First-principles data

At the r²SCAN level, the 197Au Mössbauer spectrum of Zr4Ag3Au [P4mm, No. 99] shows a quadrupole splitting (QS) at the Au site of -1.59 mm/s, an electric field gradient V_zz at Au of -15.0 ×10²¹ V/m² and a η_Q(Au) of 0.00.

According to r²SCAN, the 197Au Mössbauer spectrum of Zr6Pd5Au [C2/m, No. 12] has a quadrupole splitting (QS) at the Au site of -1.24 mm/s, an electric field gradient V_zz at Au of -11.5 ×10²¹ V/m² and a η_Q(Au) of 0.27.

At the r²SCAN level, the 193Ir Mössbauer spectrum of IrInSn3 [Pmma, No. 51] shows a quadrupole splitting (QS) at the Ir site of 1.02 mm/s, an electric field gradient V_zz at Ir of 6.09 ×10²¹ V/m² and a η_Q(Ir) of 0.71.

According to r²SCAN, the 193Ir Mössbauer spectrum of La2RhIrIn4 [Amm2] has a quadrupole splitting (QS) at the Ir site of 5.05 mm/s, an electric field gradient V_zz at Ir of 32.1 ×10²¹ V/m² and a η_Q(Ir) of 0.36.

At the r²SCAN level, the 197Au Mössbauer spectrum of MgPd3Au2 [P-62m, No. 189] shows a quadrupole splitting (QS) at the Au site of -1.14 mm/s, an electric field gradient V_zz at Au of -10.8 ×10²¹ V/m² and a η_Q(Au) of 0.00.

At the r²SCAN level, the 197Au Mössbauer spectrum of Zr2AuO [Cmcm, No. 63] shows a quadrupole splitting (QS) at the Au site of 3.44 mm/s, an electric field gradient V_zz at Au of 32.2 ×10²¹ V/m² and a η_Q(Au) of 0.19.

At the r²SCAN level, the 193Ir Mössbauer spectrum of Hf2Fe3Ir [R-3m] shows a quadrupole splitting (QS) at the Ir site of -3.16 mm/s, an electric field gradient V_zz at Ir of -20.5 ×10²¹ V/m² and a η_Q(Ir) of 0.00.

According to r²SCAN, the 193Ir Mössbauer spectrum of CsIrPbH6 [P3m1, No. 156] has a quadrupole splitting (QS) at the Ir site of -1.23 mm/s, an electric field gradient V_zz at Ir of -8.01 ×10²¹ V/m² and a η_Q(Ir) of 0.00.

According to r2SCAN+rVV10, the 193Ir Mössbauer spectrum of Ra5IrBr5 [C2/m, No. 12] has a quadrupole splitting (QS) at the Ir site of 5.61 mm/s, an electric field gradient V_zz at Ir of 36.0 ×10²¹ V/m² and a η_Q(Ir) of 0.26.

According to r²SCAN, the 197Au Mössbauer spectrum of SrMg2PtAu [I4mm, No. 107] has a quadrupole splitting (QS) at the Au site of -2.81 mm/s, an electric field gradient V_zz at Au of -26.4 ×10²¹ V/m² and a η_Q(Au) of 0.00.

At the r²SCAN level, the 193Ir Mössbauer spectrum of SrRhIrGa2 [I-4m2, No. 119] shows a quadrupole splitting (QS) at the Ir site of 3.79 mm/s, an electric field gradient V_zz at Ir of 24.5 ×10²¹ V/m² and a η_Q(Ir) of 0.00.

At the r²SCAN level, the 193Ir Mössbauer spectrum of BaIrAgIn2 [P4/mmm, No. 123] shows a quadrupole splitting (QS) at the Ir site of -0.48 mm/s, an electric field gradient V_zz at Ir of -3.10 ×10²¹ V/m² and a η_Q(Ir) of 0.00.

According to r2SCAN+rVV10, the 197Au Mössbauer spectrum of Sr8AuSb5 [I-4, No. 82] has a quadrupole splitting (QS) at the Au site of -0.35 mm/s, an electric field gradient V_zz at Au of -3.26 ×10²¹ V/m² and a η_Q(Au) of 0.00.

According to r²SCAN, the 197Au Mössbauer spectrum of SrAg4Au2 [Cmmm, No. 65] has a quadrupole splitting (QS) at the Au site of -3.40 mm/s, an electric field gradient V_zz at Au of -32.1 ×10²¹ V/m² and a η_Q(Au) of 0.00.

At the r²SCAN level, the 193Ir Mössbauer spectrum of ZrIrB4 [Pbam] shows a quadrupole splitting (QS) at the Ir site of 0.33 mm/s, an electric field gradient V_zz at Ir of 2.08 ×10²¹ V/m² and a η_Q(Ir) of 0.45.

According to r²SCAN, the 197Au Mössbauer spectrum of RbAuO [I4/mmm, No. 139] has a quadrupole splitting (QS) at the Au site of -4.64 mm/s, an electric field gradient V_zz at Au of -43.5 ×10²¹ V/m² and a η_Q(Au) of 0.15.